DFT results

1. Sc3Mg13 (Amm2): DFT (r2SCAN) formation energy 0.0 eV/atom
2. AgBa2Pd3Sb4 (P-4m2): r2SCAN+rVV10 formation energy -0.8 eV/atom